- boron nitride (space group P-6m2, #187): LDA electron band mass 0.72 m₀
- ordered MoS0.75Te1.25 (space group Cm, #8), -3.6% [010] uniaxial strain, lateral dimensions fixed: rVV10 electron band mass 0.59 m₀
- GaAgCs2Cl6 (space group P-3m1, #164), +1.6% strain applied along the [0001] axis: SCAN electron band mass 0.79 m₀
- GaLuO3 (space group C2/m, #12): PBEsol electron band mass 0.34 m₀
- GaAlB2N4 (space group P-6m2): LDA electron band mass 0.74 m₀
- GeSiO4 (space group F-43m), on the lattice of SnSiO4: PBE electron band mass 0.35 m₀
- SnGeSc2Sb2S8 (space group C222): PBEsol (remark: doubtful: the gap is so narrow that the bands may be inverted) electron band mass 0.20 m₀
- Ti2ZrBa3O9 (space group Pmm2, #25), +1% strain applied along the [001] axis: r2SCAN electron band mass 0.81 m₀
- rubidium tin bromide (space group Pm-3m, #221), +1% equibiaxial strain in (111): PBE+D3(BJ)+SOC (remark: doubtful: the gap is so narrow that the bands may be inverted) electron band mass 0.07 m₀
- Zn3S2Se (space group P3m1, #156), +1.2% equibiaxial strain in (11-20): PBE+D3(BJ) electron band mass 0.14 m₀
- BiLiO2 (space group P4mm, #99): LDA electron band mass 0.65 m₀
- NbTaLi8K2O10 (space group P1, #1), +0.8% equibiaxial strain in (010): r2SCAN (remark: doubtful) electron band mass 5.44 m₀